First-principles data

A two-dimensional (2D) nanosheet of SbAt3 (#148) (3L) was studied in r2SCAN+D3(BJ), where its direction-averaged hole mass mh (harmonic mean) equals 3.314 m₀.